Computed values

With HSE06, we obtain for Pd2Pt2CoNi in P4mm (1 + 1 superlattice) a net magnetic moment of 0.78 μB/atom.
With MACE-MPA-0 (machine-learned potential), we obtain for iridium platinum silicide (IrPtSi2) in Pmc21, no. 26 ((1+1) SL) a shear modulus (Hill average) of 87.43 GPa, a Young's modulus (Hill average) of 230.0 GPa, a highest zone-centre vibration of the computed cell of 408.8 cm⁻¹, a Poisson's ratio (Hill average) of 0.315, a longitudinal speed of sound in a polycrystal of 5.113 km/s and a transverse speed of sound in a polycrystal of 2.655 km/s.